DFT results

At the r²SCAN+rVV10 level, Sc₃InS₆ [I4₁/amd] shows a modulus of rigidity (G) of 26 GPa and an elastic modulus of 70 GPa. At the DFT-r2SCAN level, tetragonal triiron boride [I4̄] shows a μ_0M (r2SCAN) of 2.15 T. According to r²SCAN+DMFT at 600 K with a fixed double counting, paramagnetic, HfTi₂C₃ [P3̄m1] (double counting: fixed, bands: r2scan, kelvin: 600) has a DMFT-calculated electronic gap of the paramagnet of 0.0 eV, a DMFT mass enhancement 1/Z of 1.03, a Sommerfeld parameter γ per f.u. in dynamical mean-field theory (DMFT) of 1.8 mJ/(mol K²), a max. long-lived local moment mz (DMFT, PM phase) of 0.00 μ_B and a largest DMFT instantaneous local moment m_inst along the spin quantisation axis of 1.46 μ_B. At the DFT-HSE06 level, Bi₂Cu₄O₅ [Pnna] shows a calculated smallest valence-to-conduction band separation at the same k-point of 2.18 eV.